## Ni3 Pd4(105) slab (No. 139)
DFT-r2SCAN results
work function: 4.65 eV

## MgBeSi (F-43m), (100) surface
DFT-r2SCAN results
work function: 3.77 eV

## MnNi2Al3 (P-3m1), (0001) surface
DFT-r2SCAN results
work function: 3.84 eV

## RbThTiS4 (P4/nmm), (001) surface
DFT-r2SCAN results
work function: 3.05 eV

## Co2FeSi (Fm-3m), (331) surface
r2SCAN+rVV10 results
work function: 4.45 eV

## Mn1 Rh2 Si1(331) slab (No. 225)
DFT-r2SCAN results
work function: 4.38 eV

## Co2 Cr1 Si2 V1(112) slab (No. 11)
DFT-r2SCAN results
work function: 4.64 eV

## Fe4 Nb1 Sn2 Zr1(102) slab (No. 123)
r2SCAN+rVV10 results
work function: 3.93 eV

## Ta3 Te1(100) slab (No. 63)
DFT-r2SCAN results
work function: 4.77 eV

## Mn7 Nb3 V2(102) slab (No. 123)
DFT-r2SCAN results
work function: 3.84 eV

## YNb2Al4 (I4/mmm), (301) surface
DFT-r2SCAN results
work function: 3.83 eV

## N2 W1 Zr1(111) slab (No. 62)
DFT-r2SCAN results
work function: 3.72 eV